Relaxed structures from a DFT study of Y on B's site at the coherent twin boundary on (111) in BP (F-43m); a rotation twin

They can include metastable forms, forms that only their symmetry keeps from distorting, and reference structures, such as a clean host or a free molecule. Many lattices were held, and may come from another functional. Learned potentials proposed many of the starting structures, and made any amorphous part.

A periodic cell with the fault and a point defect at one site (167 B, 168 P and 1 Y atoms), relaxed in r2SCAN:
336
Lattice="9.6139 -5.5506 0 0 11.1011 0 0 0 36.678" pbc="T T T"
P 4.817 -2.772 1.919
P 8.021 -2.768 1.921
P 0.009 0.006 1.92
P 3.214 0.005 1.921
P 6.417 0.008 1.913
P 1.611 2.782 1.92
P 4.819 2.783 1.917
P 8.025 2.784 1.917
P 0.008 5.558 1.919
P 3.215 5.554 1.913
P 6.423 5.559 1.918
P 1.613 8.331 1.92
B 6.421 -3.693 2.574
B 1.611 -0.918 2.574
B 4.818 -0.921 2.568
B 8.015 -0.914 2.566
B 0.01 1.856 2.574
B 3.215 1.857 2.57
B 6.425 1.86 2.563
B 1.611 4.634 2.568
B 4.822 4.635 2.564
B 8.023 4.633 2.574
B 0.012 7.408 2.573
B 3.215 7.4 2.566
P 6.422 -3.692 4.536
P 1.612 -0.918 4.535
P 4.82 -0.922 4.526
P 8.012 -0.91 4.522
P 0.01 1.858 4.536
P 3.22 1.861 4.528
P 6.431 1.864 4.519
P 1.61 4.637 4.526
P 4.827 4.638 4.52
P 8.025 4.634 4.536
P 0.014 7.41 4.535
P 3.217 7.395 4.522
B 8.022 -4.617 5.193
B 6.419 -1.842 5.194
B 9.607 -1.832 5.16
B 1.619 0.936 5.193
B 4.834 0.94 5.156
B 8.025 0.938 5.184
B 3.228 3.719 5.16
B 6.423 3.71 5.185
B 1.614 6.482 5.192
B 4.823 6.482 5.185
B 3.214 9.24 5.159
B 0.011 9.257 5.193
P 9.596 -1.817 7.106
P 4.845 0.936 7.101
P 8.026 0.943 7.148
P 3.226 3.733 7.106
P 6.423 3.71 7.15
P 4.826 6.479 7.15
P 3.218 9.225 7.105
P 8.022 -4.622 7.155
P 6.418 -1.844 7.163
P 1.602 0.935 7.162
P 1.612 6.485 7.16
P 0.006 9.262 7.155
B 3.254 -0.017 7.707
B 1.601 2.845 7.704
B 8.023 -2.77 7.81
B 6.437 0.013 7.81
B 4.811 2.781 7.781
B 8.02 2.786 7.818
B 0.001 5.57 7.817
B 3.225 5.568 7.81
B 6.421 5.554 7.818
B 9.61 5.551 7.818
B 1.61 8.337 7.81
B 4.818 8.317 7.82
P 3.828 -0.414 9.484
P 1.528 3.328 9.555
P 8.014 -2.777 9.802
P 0.018 0.004 9.801
P 6.501 0.012 9.805
P 9.587 0.068 9.819
P 4.816 2.781 9.765
P 8.015 2.792 9.812
P 6.431 5.544 9.811
P 3.255 5.603 9.806
P 1.601 8.329 9.801
P 4.844 8.259 9.824
B 4.928 0.905 10.444
B 3.218 3.786 10.439
B 8.032 -4.631 10.471
B 6.424 -1.854 10.469
B 9.533 -1.756 10.479
B 8.037 0.978 10.48
B 6.416 3.704 10.468
B 1.614 6.485 10.466
B 4.861 6.454 10.48
B 3.237 9.146 10.484
B 0.001 9.263 10.47
Y 2.338 1.239 10.567
P 6.403 -1.865 12.434
P 9.592 -1.85 12.445
P 4.793 0.896 12.435
P 7.999 0.925 12.44
P 3.168 3.695 12.432
P 6.394 3.693 12.431
P 9.598 3.685 12.443
P 1.588 6.476 12.432
P 4.797 6.461 12.439
P 7.99 6.47 12.442
P 3.191 9.239 12.448
P 1.488 0.864 12.842
B 4.796 -0.947 13.095
B 7.991 -0.927 13.101
B 6.39 1.849 13.093
B 9.596 1.841 13.104
B 1.576 4.625 13.094
B 4.79 4.607 13.092
B 7.996 4.617 13.095
B 3.191 7.387 13.099
B 6.391 7.388 13.102
B 9.521 -3.674 13.189
B 3.178 1.835 13.154
B 1.575 10.088 13.196
P 9.55 -3.685 15.123
P 4.79 -0.937 15.064
P 7.988 -0.931 15.07
P 3.201 1.848 15.094
P 6.387 1.843 15.063
P 9.597 1.837 15.071
P 1.582 4.618 15.062
P 4.787 4.611 15.063
P 7.991 4.615 15.062
P 3.186 7.386 15.069
P 6.388 7.394 15.069
P 1.581 10.115 15.127
B 3.187 -0.018 15.727
B 6.388 -0.006 15.718
B 9.593 -0.011 15.721
B 1.577 2.77 15.725
B 4.796 2.77 15.74
B 7.993 2.765 15.716
B 3.186 5.537 15.717
B 6.389 5.541 15.715
B 9.588 5.538 15.732
B 4.786 8.314 15.72
B 7.966 -2.769 15.763
B 1.584 8.285 15.765
P 7.978 -2.775 17.707
P 3.189 -0.01 17.687
P 6.389 -0.007 17.683
P 9.596 -0.01 17.684
P 1.584 2.769 17.686
P 4.794 2.77 17.693
P 7.993 2.766 17.68
P 3.187 5.54 17.683
P 6.39 5.542 17.68
P 9.592 5.54 17.689
P 1.584 8.299 17.708
P 4.787 8.318 17.684
B 6.382 -1.853 18.349
B 9.593 -1.858 18.341
B 1.584 0.916 18.335
B 4.79 0.918 18.34
B 7.993 0.917 18.334
B 3.188 3.692 18.339
B 6.395 3.694 18.34
B 9.595 3.688 18.34
B 4.788 6.467 18.334
B 7.989 6.468 18.34
B 3.186 9.239 18.341
B 1.585 6.456 18.35
P 6.388 -1.853 20.304
P 9.597 -1.856 20.299
P 1.586 0.919 20.296
P 4.791 0.919 20.299
P 7.995 0.919 20.295
P 3.189 3.694 20.299
P 6.395 3.695 20.298
P 9.596 3.693 20.299
P 1.586 6.462 20.305
P 4.791 6.469 20.295
P 7.993 6.469 20.299
P 3.189 9.244 20.3
B 9.597 -3.707 20.949
B 7.994 -0.93 20.95
B 3.189 1.844 20.949
B 6.394 1.844 20.949
B 4.792 4.62 20.949
B 6.392 7.395 20.95
B 1.586 10.169 20.948
B 4.788 -0.93 20.955
B 9.598 1.842 20.95
B 1.587 4.616 20.955
B 7.996 4.619 20.953
B 3.189 7.393 20.95
P 9.601 -3.705 22.908
P 4.792 -0.929 22.912
P 7.998 -0.929 22.909
P 3.191 1.845 22.908
P 6.397 1.846 22.909
P 9.601 1.845 22.909
P 1.589 4.619 22.912
P 4.794 4.621 22.908
P 7.999 4.621 22.91
P 3.192 7.396 22.909
P 6.395 7.396 22.909
P 1.589 10.172 22.908
B 7.999 -2.779 23.56
B 3.191 -0.004 23.562
B 6.396 -0.004 23.561
B 9.601 -0.005 23.561
B 1.59 2.77 23.562
B 4.794 2.771 23.559
B 7.999 2.771 23.561
B 3.192 5.546 23.561
B 6.396 5.547 23.561
B 9.601 5.546 23.561
B 1.59 8.321 23.56
B 4.794 8.322 23.561
P 8.002 -2.778 25.517
P 3.195 -0.003 25.519
P 6.4 -0.003 25.518
P 9.604 -0.003 25.519
P 1.593 2.772 25.519
P 4.797 2.773 25.517
P 8.002 2.773 25.519
P 3.195 5.548 25.518
P 6.4 5.548 25.518
P 9.604 5.548 25.518
P 1.593 8.323 25.518
P 4.797 8.323 25.519
B 6.4 -1.853 26.171
B 9.605 -1.853 26.171
B 1.593 0.922 26.172
B 4.798 0.923 26.171
B 8.002 0.923 26.172
B 3.196 3.698 26.171
B 6.4 3.698 26.171
B 9.605 3.698 26.171
B 1.593 6.473 26.171
B 4.798 6.473 26.172
B 8.003 6.473 26.171
B 3.195 9.248 26.171
P 6.404 -1.852 28.153
P 9.608 -1.852 28.153
P 1.597 0.924 28.154
P 4.802 0.924 28.153
P 8.006 0.924 28.154
P 3.199 3.699 28.153
P 6.404 3.699 28.153
P 9.609 3.699 28.153
P 1.597 6.474 28.153
P 4.802 6.474 28.153
P 8.006 6.474 28.153
P 3.199 9.25 28.153
B 8.007 -2.776 28.81
B 3.2 -0.001 28.81
B 6.404 -0.001 28.81
B 9.609 -0.001 28.81
B 1.598 2.775 28.81
B 4.802 2.774 28.81
B 8.007 2.774 28.81
B 3.2 5.55 28.81
B 6.405 5.55 28.81
B 9.609 5.55 28.81
B 1.598 8.325 28.81
B 4.802 8.325 28.81
P 9.612 -5.551 30.766
P 4.805 -2.775 30.766
P 8.01 -2.775 30.766
P 3.203 0 30.766
P 6.408 0 30.766
P 9.612 0 30.766
P 1.601 2.775 30.766
P 4.806 2.775 30.766
P 8.01 2.775 30.766
P 3.203 5.551 30.766
P 6.408 5.551 30.766
P 1.601 8.326 30.766
B 6.408 -3.7 31.417
B 1.602 -0.925 31.417
B 4.806 -0.925 31.417
B 8.011 -0.925 31.417
B -0.001 1.851 31.417
B 3.204 1.851 31.417
B 6.408 1.851 31.418
B 1.601 4.626 31.417
B 4.806 4.626 31.417
B 8.011 4.626 31.417
B -0.001 7.401 31.417
B 3.204 7.401 31.418
P 6.412 -3.699 33.375
P 1.606 -0.923 33.376
P 4.81 -0.923 33.376
P 8.014 -0.923 33.376
P 0.003 1.852 33.376
P 3.207 1.852 33.375
P 6.412 1.852 33.376
P 1.605 4.627 33.376
P 4.81 4.627 33.376
P 8.015 4.627 33.376
P 0.003 7.402 33.376
P 3.208 7.403 33.376
B 8.016 -4.623 34.027
B 3.208 -1.848 34.028
B 6.413 -1.848 34.027
B 1.606 0.927 34.028
B 4.81 0.928 34.027
B 8.015 0.927 34.027
B 0.004 3.703 34.028
B 3.208 3.702 34.026
B 6.413 3.703 34.027
B 1.606 6.478 34.027
B 4.811 6.478 34.027
B 0.004 9.253 34.027
P 8.019 -4.621 35.986
P 3.211 -1.847 35.987
P 6.416 -1.847 35.986
P 1.609 0.929 35.987
P 4.813 0.929 35.985
P 8.018 0.93 35.986
P 0.006 3.705 35.987
P 3.211 3.703 35.985
P 6.417 3.705 35.986
P 1.609 6.479 35.986
P 4.814 6.479 35.985
P 0.008 9.255 35.985
B 4.814 -2.772 36.638
B 8.019 -2.771 36.639
B 0.007 0.004 36.638
B 3.212 0.004 36.639
B 6.415 0.005 36.635
B 1.609 2.78 36.638
B 4.814 2.78 36.636
B 8.021 2.781 36.637
B 0.006 5.556 36.638
B 3.212 5.553 36.635
B 6.419 5.556 36.637
B 1.61 8.33 36.639

A periodic cell with the fault and a point defect at one site (167 B, 168 P and 1 Y atoms), relaxed in r2SCAN:
336
Lattice="9.6139 -5.5506 0 0 11.1011 0 0 0 36.678" pbc="T T T"
P 9.605 -5.545 1.922
P 4.794 -2.767 1.918
P 8 -2.768 1.918
P 3.195 0.006 1.922
P 6.396 0.008 1.918
P 9.604 0.003 1.914
P 1.594 2.781 1.922
P 4.798 2.782 1.921
P 8.002 2.779 1.92
P 3.197 5.558 1.92
P 6.402 5.559 1.914
P 1.592 8.331 1.921
B 6.395 -3.691 2.565
B 9.603 -3.693 2.571
B 1.594 -0.919 2.575
B 4.796 -0.918 2.575
B 7.996 -0.916 2.565
B 9.604 1.849 2.567
B 3.196 1.856 2.575
B 6.399 1.858 2.575
B 1.593 4.634 2.569
B 4.803 4.636 2.567
B 8.001 4.63 2.569
B 3.193 7.407 2.575
P 6.387 -3.687 4.52
P 9.597 -3.69 4.529
P 1.591 -0.918 4.536
P 4.792 -0.916 4.538
P 7.99 -0.912 4.52
P 9.6 1.845 4.523
P 3.194 1.858 4.536
P 6.395 1.859 4.536
P 1.593 4.637 4.527
P 4.805 4.641 4.523
P 7.998 4.629 4.527
P 3.19 7.41 4.536
B 3.192 -1.844 5.194
B 6.394 -1.841 5.186
B 9.589 -1.832 5.159
B 1.584 0.936 5.192
B 4.796 0.934 5.194
B 7.994 0.932 5.185
B 3.21 3.718 5.16
B 6.398 3.709 5.193
B 9.602 3.688 5.16
B 1.59 6.482 5.193
B 4.793 6.489 5.185
B 7.984 6.49 5.159
P 9.587 -1.818 7.105
P 7.988 0.931 7.15
P 3.22 3.732 7.105
P 9.595 3.673 7.105
P 4.791 6.494 7.15
P 7.971 6.484 7.104
P 3.195 -1.838 7.157
P 6.392 -1.84 7.151
P 1.595 0.93 7.161
P 4.792 0.929 7.157
P 6.397 3.707 7.162
P 1.59 6.484 7.162
B 1.597 2.838 7.703
B 9.558 5.526 7.703
B 4.796 -2.763 7.819
B 8.005 -2.771 7.782
B 3.203 0.001 7.82
B 6.394 0.004 7.819
B 9.589 0.019 7.811
B 4.793 2.781 7.811
B 7.995 2.768 7.82
B 3.203 5.569 7.82
B 6.38 5.564 7.811
B 1.591 8.336 7.811
P 1.663 3.409 9.525
P 9.085 5.178 9.521
P 4.8 -2.753 9.813
P 8 -2.768 9.766
P 3.183 0.013 9.804
P 6.387 -0.005 9.813
P 9.558 0.064 9.807
P 7.968 2.714 9.823
P 4.803 2.775 9.803
P 3.236 5.62 9.823
P 6.326 5.567 9.807
P 1.601 8.33 9.803
B 9.586 -1.748 10.442
B 7.907 6.45 10.442
B 3.198 -1.831 10.472
B 6.4 -1.844 10.47
B 4.787 0.922 10.472
B 7.953 0.913 10.481
B 9.573 3.589 10.483
B 6.393 3.703 10.47
B 3.282 3.792 10.483
B 1.592 6.489 10.47
B 4.788 6.533 10.481
Y 0.903 1.323 10.588
P 6.423 -1.858 12.433
P 4.828 0.92 12.444
P 8.019 0.913 12.441
P 0.034 3.701 12.436
P 3.223 3.699 12.448
P 6.415 3.688 12.435
P 8.028 6.447 12.436
P 1.616 6.478 12.435
P 4.821 6.476 12.441
P 0.01 9.236 12.448
P 3.22 9.236 12.444
P 1.716 0.86 12.856
B 6.43 -3.702 13.095
B 4.821 -0.933 13.097
B 8.024 -0.942 13.095
B 6.426 1.839 13.105
B 1.628 4.627 13.097
B 4.826 4.623 13.103
B 8.023 4.604 13.097
B 0.012 7.386 13.102
B 3.223 7.393 13.105
B 0.025 1.836 13.16
B 3.297 1.876 13.196
B 1.627 10.084 13.195
P 6.432 -3.709 15.066
P 4.827 -0.936 15.064
P 8.031 -0.94 15.066
P 0.004 1.848 15.098
P 6.43 1.843 15.073
P 3.269 1.865 15.129
P 1.622 4.618 15.066
P 4.829 4.618 15.072
P 8.028 4.613 15.066
P 0.018 7.385 15.072
P 3.222 7.387 15.073
P 1.622 10.113 15.128
B 4.826 -2.786 15.718
B 8.022 -2.781 15.743
B 3.23 -0.014 15.734
B 6.429 -0.011 15.718
B 1.628 2.771 15.729
B 8.032 2.763 15.723
B 0.017 5.537 15.72
B 3.226 5.539 15.723
B 6.43 5.543 15.72
B 0.017 11.082 15.729
B 4.853 2.781 15.767
B 1.62 8.284 15.767
P 4.826 -2.786 17.683
P 8.024 -2.782 17.697
P 3.227 -0.013 17.692
P 6.428 -0.011 17.683
P 1.621 2.768 17.689
P 4.841 2.774 17.71
P 8.031 2.766 17.687
P 0.018 5.538 17.685
P 3.223 5.539 17.687
P 6.429 5.542 17.685
P 1.62 8.298 17.71
P 0.016 11.089 17.689
B 8.029 -4.635 18.342
B 6.424 -1.858 18.343
B 1.621 0.914 18.337
B 4.829 0.916 18.343
B 8.03 0.914 18.336
B 0.017 3.691 18.342
B 3.226 3.691 18.344
B 4.825 6.466 18.337
B 0.018 9.237 18.344
B 3.224 9.236 18.343
B 6.437 3.696 18.352
B 1.62 6.454 18.352
P 8.028 -4.635 20.301
P 3.222 -1.861 20.301
P 6.423 -1.858 20.302
P 1.619 0.916 20.298
P 4.825 0.915 20.301
P 8.028 0.915 20.298
P 0.016 3.691 20.301
P 3.221 3.692 20.302
P 6.431 3.695 20.307
P 1.618 6.46 20.307
P 4.824 6.466 20.298
P 0.016 9.241 20.302
B 6.425 -3.709 20.951
B 1.619 -0.935 20.951
B 4.822 -0.934 20.955
B 8.027 -0.934 20.951
B 0.016 1.841 20.951
B 3.221 1.841 20.951
B 6.427 1.842 20.952
B 1.618 4.613 20.958
B 4.824 4.617 20.952
B 8.03 4.618 20.958
B 0.016 7.39 20.952
B 3.221 7.39 20.952
P 6.423 -3.708 22.911
P 1.616 -0.933 22.911
P 4.82 -0.933 22.912
P 8.025 -0.933 22.911
P 0.014 1.842 22.911
P 3.218 1.842 22.91
P 6.424 1.843 22.911
P 1.616 4.616 22.914
P 4.821 4.618 22.911
P 8.027 4.619 22.914
P 0.013 7.393 22.911
P 3.219 7.392 22.911
B 4.82 -2.783 23.563
B 8.025 -2.783 23.562
B 0.014 -0.007 23.564
B 3.218 -0.007 23.563
B 6.422 -0.007 23.563
B 1.616 2.767 23.564
B 4.82 2.768 23.562
B 8.025 2.768 23.563
B 0.013 5.543 23.563
B 3.218 5.543 23.563
B 6.422 5.544 23.563
B 1.616 8.318 23.562
P 4.817 -2.781 25.52
P 8.022 -2.781 25.52
P 0.011 -0.005 25.521
P 3.215 -0.006 25.52
P 6.42 -0.006 25.52
P 1.613 2.769 25.521
P 4.817 2.77 25.52
P 8.022 2.77 25.521
P 0.01 5.545 25.521
P 3.215 5.545 25.521
P 6.42 5.545 25.521
P 1.613 8.32 25.52
B 8.021 -4.631 26.173
B 3.214 -1.856 26.173
B 6.419 -1.856 26.173
B 1.612 0.919 26.174
B 4.817 0.92 26.173
B 8.021 0.92 26.173
B 0.01 3.695 26.173
B 3.214 3.695 26.173
B 6.419 3.695 26.173
B 1.612 6.47 26.173
B 4.817 6.47 26.173
B 0.01 9.245 26.173
P 8.018 -4.629 28.155
P 3.211 -1.854 28.155
P 6.415 -1.854 28.155
P 1.608 0.922 28.156
P 4.813 0.922 28.155
P 8.018 0.922 28.155
P 0.006 3.697 28.155
P 3.211 3.697 28.155
P 6.415 3.697 28.155
P 1.608 6.472 28.155
P 4.813 6.472 28.155
P 0.006 9.247 28.155
B 4.813 -2.778 28.812
B 8.017 -2.778 28.812
B 0.006 -0.003 28.812
B 3.21 -0.003 28.812
B 6.415 -0.003 28.812
B 1.608 2.772 28.812
B 4.812 2.772 28.812
B 8.017 2.772 28.812
B 0.005 5.547 28.812
B 3.21 5.547 28.812
B 6.415 5.548 28.812
B 1.608 8.323 28.812
P 4.809 -2.776 30.767
P 8.014 -2.776 30.767
P 0.002 -0.001 30.767
P 3.207 -0.001 30.768
P 6.411 -0.001 30.767
P 1.605 2.774 30.767
P 4.809 2.774 30.767
P 8.014 2.774 30.768
P 0.002 5.549 30.768
P 3.207 5.55 30.768
P 6.412 5.55 30.767
P 1.605 8.325 30.767
B 6.411 -3.701 31.419
B 1.604 -0.926 31.419
B 4.808 -0.926 31.419
B 8.013 -0.926 31.419
B 0.002 1.849 31.418
B 3.206 1.85 31.419
B 6.411 1.85 31.419
B 1.604 4.625 31.419
B 4.809 4.625 31.419
B 8.013 4.625 31.419
B 0.002 7.4 31.419
B 3.206 7.4 31.419
P 6.408 -3.699 33.377
P 9.613 -3.699 33.376
P 1.6 -0.924 33.377
P 4.805 -0.923 33.377
P 8.01 -0.924 33.377
P 3.203 1.852 33.377
P 6.407 1.852 33.377
P 9.612 1.851 33.377
P 1.601 4.627 33.377
P 4.805 4.627 33.377
P 8.01 4.627 33.377
P 3.203 7.402 33.377
B 8.01 -4.623 34.028
B 3.202 -1.848 34.028
B 6.406 -1.848 34.029
B 9.612 -1.849 34.028
B 1.6 0.927 34.029
B 4.804 0.927 34.028
B 8.009 0.927 34.028
B 3.202 3.702 34.029
B 6.407 3.702 34.029
B 9.611 3.702 34.029
B 1.6 6.478 34.028
B 4.805 6.478 34.028
P 8.007 -4.621 35.986
P 3.198 -1.846 35.987
P 6.403 -1.846 35.987
P 9.609 -1.847 35.986
P 1.597 0.929 35.988
P 4.801 0.929 35.987
P 8.005 0.928 35.986
P 3.199 3.704 35.988
P 6.404 3.704 35.987
P 9.608 3.704 35.988
P 1.597 6.479 35.987
P 4.802 6.48 35.987
B 9.608 -5.547 36.64
B 4.799 -2.77 36.638
B 8.005 -2.771 36.637
B 3.199 0.004 36.64
B 6.401 0.005 36.638
B 9.608 0.003 36.636
B 1.597 2.779 36.64
B 4.801 2.78 36.64
B 8.005 2.779 36.639
B 3.199 5.556 36.639
B 6.405 5.556 36.636
B 1.596 8.33 36.64

A periodic cell with the fault and a point defect at one site (167 B, 168 P and 1 Y atoms), relaxed in r2SCAN:
336
Lattice="9.6139 -5.5506 0 0 11.1011 0 0 0 36.678" pbc="T T T"
P 9.608 -5.542 1.922
P 4.796 -2.764 1.918
P 8.003 -2.765 1.918
P 3.198 0.01 1.922
P 6.399 0.011 1.919
P 9.606 0.007 1.915
P 1.597 2.785 1.921
P 4.801 2.786 1.922
P 8.004 2.783 1.919
P 3.2 5.561 1.92
P 6.404 5.562 1.914
P 1.595 8.335 1.921
B 6.397 -3.687 2.564
B 9.607 -3.69 2.571
B 1.597 -0.915 2.575
B 4.799 -0.915 2.575
B 8 -0.913 2.565
B 3.198 1.859 2.576
B 6.402 1.861 2.575
B 9.606 1.853 2.567
B 1.596 4.637 2.569
B 4.806 4.639 2.567
B 8.004 4.633 2.569
B 3.196 7.411 2.574
P 6.391 -3.683 4.519
P 9.602 -3.686 4.529
P 1.596 -0.915 4.536
P 4.796 -0.913 4.537
P 7.995 -0.91 4.521
P 9.604 1.848 4.524
P 3.197 1.861 4.538
P 6.4 1.862 4.537
P 1.597 4.64 4.527
P 4.809 4.643 4.523
P 8.001 4.633 4.527
P 3.194 7.413 4.535
B 7.988 -4.607 5.157
B 3.197 -1.841 5.193
B 6.398 -1.838 5.186
B 9.595 -1.829 5.163
B 1.588 0.938 5.194
B 4.8 0.937 5.194
B 7.999 0.933 5.186
B 3.214 3.722 5.163
B 6.403 3.711 5.195
B 9.607 3.693 5.161
B 1.594 6.485 5.192
B 4.796 6.492 5.184
P 9.597 -1.814 7.11
P 3.224 3.738 7.108
P 9.605 3.678 7.106
P 4.793 6.497 7.147
P 7.975 6.492 7.101
P 3.201 -1.836 7.156
P 6.397 -1.837 7.151
P 1.606 0.942 7.165
P 4.799 0.932 7.156
P 7.995 0.931 7.151
P 6.403 3.71 7.164
P 1.594 6.487 7.16
B 1.607 2.85 7.709
B 9.57 5.54 7.712
B 4.802 -2.762 7.818
B 8.01 -2.765 7.783
B 3.212 0.003 7.817
B 6.399 0.007 7.819
B 9.595 0.02 7.812
B 4.798 2.784 7.811
B 8.003 2.769 7.822
B 3.205 5.574 7.817
B 6.382 5.567 7.81
B 1.598 8.339 7.81
P 8.935 5.114 9.463
P 1.683 3.284 9.575
P 4.807 -2.76 9.812
P 8.003 -2.769 9.767
P 3.193 -0.001 9.799
P 6.388 -0.005 9.812
P 9.565 0.047 9.807
P 7.978 2.707 9.825
P 4.805 2.775 9.803
P 3.228 5.621 9.819
P 6.312 5.562 9.806
P 1.605 8.331 9.801
B 9.607 -1.773 10.44
B 7.883 6.459 10.446
B 3.208 -1.841 10.47
B 6.403 -1.844 10.469
B 4.786 0.921 10.472
B 7.961 0.9 10.482
B 9.585 3.603 10.484
B 6.395 3.694 10.471
B 3.285 3.798 10.479
B 1.588 6.485 10.467
B 4.778 6.528 10.481
Y 0.851 1.188 10.551
P 6.426 -1.857 12.433
P 4.829 0.919 12.442
P 8.022 0.91 12.441
P 0.037 3.694 12.432
P 3.228 3.702 12.444
P 6.415 3.685 12.435
P 8.023 6.446 12.436
P 1.616 6.476 12.433
P 4.819 6.475 12.441
P 0.014 9.241 12.449
P 3.222 9.235 12.443
P 1.718 0.867 12.833
B 6.427 -3.701 13.094
B 4.822 -0.933 13.096
B 8.03 -0.944 13.094
B 6.428 1.837 13.103
B 1.628 4.625 13.094
B 4.827 4.623 13.102
B 8.022 4.603 13.096
B 0.014 7.387 13.099
B 3.222 7.392 13.105
B 0.027 1.835 13.152
B 3.298 1.878 13.187
B 1.631 10.09 13.195
P 6.431 -3.709 15.064
P 4.827 -0.937 15.062
P 8.032 -0.941 15.064
P 0.004 1.846 15.093
P 6.43 1.841 15.07
P 3.267 1.865 15.122
P 1.622 4.617 15.063
P 4.83 4.618 15.071
P 8.028 4.612 15.064
P 0.019 7.386 15.069
P 3.221 7.386 15.071
P 1.624 10.114 15.127
B 4.825 -2.787 15.716
B 8.023 -2.782 15.74
B 3.23 -0.013 15.732
B 6.429 -0.012 15.716
B 1.627 2.769 15.725
B 8.032 2.762 15.72
B 0.018 5.537 15.717
B 3.225 5.538 15.721
B 6.43 5.543 15.718
B 0.018 11.081 15.727
B 4.852 2.78 15.762
B 1.621 8.284 15.764
P 4.825 -2.786 17.681
P 8.024 -2.783 17.694
P 3.226 -0.012 17.689
P 6.428 -0.011 17.681
P 1.62 2.768 17.686
P 4.839 2.774 17.707
P 8.03 2.766 17.684
P 0.017 5.538 17.683
P 3.222 5.539 17.684
P 6.429 5.542 17.683
P 1.62 8.298 17.708
P 0.016 11.089 17.687
B 8.028 -4.635 18.34
B 6.423 -1.858 18.341
B 1.62 0.915 18.335
B 4.828 0.916 18.341
B 8.029 0.915 18.334
B 0.016 3.691 18.339
B 3.224 3.691 18.341
B 6.435 3.696 18.349
B 4.824 6.466 18.334
B 0.017 9.238 18.341
B 3.223 9.237 18.34
B 1.619 6.455 18.35
P 8.026 -4.634 20.299
P 3.221 -1.86 20.299
P 6.422 -1.857 20.299
P 1.617 0.917 20.296
P 4.824 0.916 20.299
P 8.026 0.917 20.296
P 0.014 3.692 20.299
P 3.219 3.693 20.3
P 6.429 3.696 20.304
P 1.617 6.461 20.304
P 4.822 6.468 20.296
P 0.014 9.242 20.3
B 6.423 -3.708 20.949
B 1.617 -0.933 20.949
B 8.025 -0.932 20.949
B 0.014 1.842 20.949
B 3.219 1.842 20.949
B 4.821 -0.933 20.953
B 6.425 1.843 20.95
B 1.616 4.614 20.956
B 4.822 4.619 20.95
B 8.028 4.619 20.956
B 0.014 7.391 20.95
B 3.219 7.391 20.95
P 6.42 -3.706 22.909
P 1.614 -0.931 22.908
P 4.818 -0.931 22.911
P 8.023 -0.931 22.909
P 0.012 1.844 22.909
P 3.216 1.844 22.909
P 6.421 1.845 22.909
P 1.613 4.618 22.912
P 4.818 4.62 22.909
P 8.024 4.621 22.912
P 0.011 7.394 22.909
P 3.216 7.394 22.909
B 4.817 -2.781 23.561
B 8.022 -2.781 23.56
B 0.012 -0.005 23.562
B 3.215 -0.005 23.561
B 6.42 -0.005 23.561
B 1.613 2.769 23.562
B 4.818 2.77 23.56
B 8.023 2.77 23.562
B 0.01 5.545 23.562
B 3.215 5.545 23.562
B 6.42 5.546 23.561
B 1.613 8.32 23.56
P 4.815 -2.779 25.519
P 8.02 -2.778 25.518
P 0.008 -0.003 25.519
P 3.213 -0.003 25.519
P 6.417 -0.003 25.519
P 1.61 2.771 25.519
P 4.815 2.772 25.518
P 8.02 2.772 25.519
P 0.008 5.547 25.519
P 3.213 5.547 25.519
P 6.417 5.548 25.519
P 1.61 8.323 25.518
B 8.019 -4.628 26.171
B 3.212 -1.853 26.171
B 6.417 -1.853 26.171
B 1.61 0.922 26.173
B 4.814 0.923 26.172
B 8.019 0.922 26.172
B 0.007 3.698 26.172
B 3.212 3.698 26.172
B 6.417 3.698 26.172
B 1.61 6.473 26.171
B 4.814 6.473 26.172
B 0.008 9.248 26.171
P 8.015 -4.625 28.154
P 3.208 -1.85 28.154
P 6.413 -1.85 28.154
P 1.606 0.925 28.154
P 4.811 0.925 28.154
P 8.016 0.925 28.154
P 0.004 3.7 28.154
P 3.209 3.7 28.154
P 6.413 3.7 28.154
P 1.606 6.476 28.154
P 4.811 6.476 28.154
P 0.004 9.251 28.154
B 4.81 -2.775 28.81
B 8.015 -2.775 28.811
B 0.003 0 28.81
B 3.208 0.001 28.811
B 6.413 0 28.81
B 1.606 2.776 28.811
B 4.811 2.776 28.811
B 8.015 2.776 28.81
B 0.004 5.551 28.811
B 3.208 5.551 28.81
B 6.413 5.551 28.811
B 1.606 8.326 28.81
P 4.808 -2.772 30.766
P 8.013 -2.772 30.767
P 0.001 0.003 30.766
P 3.205 0.003 30.767
P 6.41 0.003 30.766
P 1.603 2.778 30.766
P 4.808 2.778 30.767
P 8.012 2.778 30.766
P 0.001 5.553 30.767
P 3.205 5.553 30.766
P 6.41 5.553 30.767
P 1.603 8.329 30.766
B 6.41 -3.697 31.417
B 1.602 -0.922 31.418
B 4.807 -0.922 31.418
B 8.012 -0.922 31.418
B 0.001 1.853 31.417
B 3.205 1.854 31.418
B 6.41 1.853 31.418
B 1.603 4.629 31.418
B 4.807 4.629 31.418
B 8.012 4.629 31.418
B 0 7.404 31.418
B 3.205 7.404 31.418
P 6.407 -3.695 33.376
P 9.612 -3.695 33.376
P 1.6 -0.92 33.376
P 4.805 -0.919 33.377
P 8.01 -0.92 33.377
P 3.202 1.856 33.377
P 6.407 1.855 33.376
P 9.612 1.855 33.377
P 1.601 4.631 33.377
P 4.805 4.631 33.377
P 8.01 4.631 33.376
P 3.202 7.406 33.376
B 8.01 -4.619 34.027
B 3.201 -1.844 34.028
B 6.407 -1.844 34.028
B 9.612 -1.845 34.027
B 1.6 0.931 34.029
B 4.804 0.931 34.028
B 8.009 0.931 34.028
B 3.203 3.706 34.029
B 6.407 3.706 34.028
B 9.611 3.706 34.028
B 1.6 6.482 34.028
B 4.805 6.482 34.028
P 8.008 -4.618 35.986
P 3.199 -1.842 35.986
P 6.404 -1.842 35.987
P 9.61 -1.844 35.986
P 1.598 0.932 35.988
P 4.802 0.933 35.987
P 8.007 0.932 35.986
P 3.201 3.708 35.988
P 6.405 3.708 35.987
P 9.609 3.708 35.988
P 1.598 6.483 35.987
P 4.802 6.484 35.986
B 9.609 -5.543 36.64
B 4.8 -2.766 36.637
B 8.007 -2.767 36.637
B 3.2 0.008 36.64
B 6.403 0.009 36.638
B 9.609 0.006 36.636
B 1.598 2.783 36.64
B 4.802 2.783 36.64
B 8.007 2.782 36.638
B 3.201 5.559 36.639
B 6.406 5.559 36.635
B 1.597 8.334 36.639
